First-principles data

Ca2Au4GaGe3 in #115 (pressurized to 2 GPa) was studied in DFT-HSE06, where its calculated bandgap energy equals 0.00 eV. Within DFT-PBEsol, PtNi7 in P-6m2 (-1.2% biaxial strain in the (0001) plane) is found to have a magnetic moment of 0.60 μ_B/atom. Within DFT-r2SCAN, Hf3TiCr2Si4 in #38 (+2% [100] uniaxial strain) is found to have a D(E) averaged from about 0.2 eV below to about 0.2 eV above E_F of 0.496 states/eV per atom, an elastic strain energy of 3.793 meV per atom and a uniaxial stress σ (positive in tension) of 3.952 GPa. Within DFT-PBEsol, Mo2Ir3Co3 in Pm (+1.5% uniaxial strain along [100]) is found to have a magnetic moment of 0.13 μ_B/atom. Within HISS+SOC, AgTeS2 in #31 (+1% equibiaxial strain in (010)) is found to have a D(E) averaged from about 0.2 eV below to about 0.2 eV above E_F of 0.120 states/eV per atom. BaAuSn in #62 was studied in SG4, where its atomic volume equals 27.3 Å^3/atom. Within DFT-r2SCAN, Sc2SbPO6 in R3m is found to have a calculated density of 3.845 g/cm³, a mean NN distance of 1.864 Å, an a-axis length of 5.781 Å, a unit cell dimension c of 15.15 Å and a mean distance between the phosphorus site and the 3 closest atoms of 1.655 Å. Within DD-RSH-CAM, C7H16F3NO3S in #2 (pressurized to 0.5 GPa) is found to have a calculated minimum vertical band gap of 11.57 eV. Pb4ZnSe5 in #166 was studied in PET-MAD-S 1.6 (machine-learned potential) (remark: without LO-TO splitting), where its highest-frequency Γ mode without LO–TO splitting equals 171 cm⁻¹. LiNbIrAl in #111 (+0.8% equibiaxial strain in (100)) was studied in r2SCAN+SOC, where its D(E) averaged from about 0.4 eV below to about 0.4 eV above E_F equals 0.197 states/eV per atom. Within DFT-r2SCAN, BC2V6 in #148 is found to have an a-axis length of 5.018 Å, a unit cell dimension c of 13.60 Å, a calculated density of 5.719 g/cm³, a mean NN distance of 2.033 Å, a minimum first-shell distance around B of 2.071 Å and a maximum first-shell B–neighbour separation r_max of 2.071 Å. α-PbO2-type GeO2 in #60 was studied in DD-RSH-CAM, where its calculated minimum vertical band gap equals 5.673 eV. In the lab, GeO2 (rutile, P42/mnm) shows a band gap of 4.68 eV.